Calculated properties

Cu (Fm-3m), substitutional Mo on the Cu site at the (111) intrinsic stacking fault by r2SCAN meta-GGA (remark: not checked against measurements) → ΔE_seg (site adjacent to the fault plane, nearest position, negative = segregation favored) 0.066 eV, E_seg at the most stable site near the fault, negative for binding -0.015 eV
one Co atom on free-standing monolayer h-BN with a four-atom hole (one N and its three neighbours) whose 6 rim atoms are replaced by O by r²SCAN+rVV10 (remark: this method missed its lab check) → binding strength at the deepest site, measured from the isolated atom (positive if bound) 0.71 eV, transition-state energy for penetration relative to the free atom -0.02 eV, energy at the most stable site relative to bulk Co 4.18 eV, ETS for penetration vs. bulk Co 4.88 eV, relative energy of the deepest site (zero: adatom on pristine sheet) 0.05 eV, energy at the top of the pass-through path measured from the adatom state on the pristine monolayer 0.74 eV
Hf0.5Zr0.5O2:(Nb,N) in the polar Pca2₁ phase, 6.25% cation-site Nb and 3.12% anion-site N, fully relaxed, one Hf15Zr15Nb2O62N2 SQS, uniform shift-across (SA) switching path through Pbcm, O passing through the cation planes by HSE06 on r²SCAN+rVV10 geometries (remark: not checked against measurements) → switching barrier Eb 174.9 meV per formula unit
hydroxylated monoclinic HfO2(-111), with 2.3 terminal OH and 2.3 bridging OH per nm², band of the antisymmetric Hf-O stretch of O bonded to four Hf (mixed with the skeletal bend at Hf bonded to two Cl and three O; skeletal bend at Hf bonded to six O; one mode per cell) at the reacting site before the step (O)2HfCl2* + H2O → (O)2HfCl(OH)* + HCl (earlier: HfCl4 binds at O-H and loses Cl as HCl, then the grafted group loses Cl as HCl to another O-H), 1.3 nm² cell by rev-vdW-DF2 (remark: not checked against measurements; less sure, as it couples to atoms that were held) → IR intensity per cell with the field normal to the surface 12 km/mol
clean AlN(10-10) surface after uptake of 19.4 H atoms/nm², reaction H(g) → H(surface), surface area of 0.93 nm² per cell by r²SCAN+rVV10 (remark: not checked against measurements; a rebuilt layer, which a real surface needn't reach) → cumulative average reaction energy up to this coverage, starting from zero -2.73 eV
gas-phase reaction Si(nPr)Cl3 + HF → Si(nPr)FCl2 + HCl by ωB97M(2)//PBE0-D3(BJ) → reaction enthalpy at 298 K -48.5 kJ/mol
GaN:Zn,O (layered hexagonal, planarity enforced, Zn = 2.08% of cations, O = 2.08% of anions), zero external stress, random alloy modelled by one Ga47ZnN47O SQS by r2SCAN meta-GGA (remark: not checked against measurements) → a-axis lattice constant 3.303 Å, unit-cell dimension along the c axis 4.753 Å
a-InGaZnO4 (cooling rate 270 K/ps), Zn atom (bonded to 4 O; 3.74 Å from the defect) at interstitial H (charge -1; as H on metal; nearest metals In at 1.9 Å, In at 1.9 Å, Zn at 2.9 Å, Ga at 3.1 Å and Zn at 3.7 Å) by HSE06 on r²SCAN geometries (remark: such values missed their lab check; a learned potential made the glass; usually not the lowest form at this charge) → ⁶⁷Zn quadrupolar coupling constant C_Q -34.5 MHz